Computed values

Crystal; Space group; Functional; Cell volume per atom [Å3/atom]
intermetallic Ta3MoIr8Co4; Cm, #8; GGA-PBEsol; 14